Simulation summary

tetragonal calcium samarium aluminum oxide (CaSmAlO4) (I4mm) was studied in DFT-HSE06 (remark: 4f levels left out), where its calculated electronic band gap equals 4.86 eV. Within r2SCAN+rVV10, tetragonal ThSnPo (P4/nmm) is found to have a calculated electronic band gap of 0.00 eV. KNbSiO5 (Cm) was studied in DFT-HSE06, where its calculated electronic band gap equals 4.06 eV. orthorhombic Ti2Ge2SbTe (Pmma) was studied in DFT-r2SCAN, where its calculated electronic band gap equals 0.00 eV.